DFT results

Mo(NH2)(PF3)4 adsorbed on Mo/N-terminated β-Mo2N(001)
functional: rev-vdW-DF2
remark: some starts fell apart, so it may be short-lived
shortest interfacial Mo–N bond, adsorbate Mo to surface N: 2.14 angstrom
shortest bond from adsorbate Mo to surface Mo: 2.94 angstrom
shortest interfacial P–Mo bond, adsorbate P to surface Mo: 2.29 angstrom
shortest interfacial F–Mo bond, adsorbate F to surface Mo: 2.22 angstrom
shortest interfacial N–Mo bond, adsorbate N to surface Mo: 2.16 angstrom
max. Mo-P bond length (adsorbate): 3.09 angstrom